With HSE06@PBE, we obtain for ordered W0.5Mo0.5O3 [Amm2] (under +1.2% shear between [100] and [010]) a calculated E_gap of 2.88 eV.

With DFT-LDA, we obtain for C3GeSn4 [P-4m2] a formation energy per atom of 0.81 eV atom⁻¹.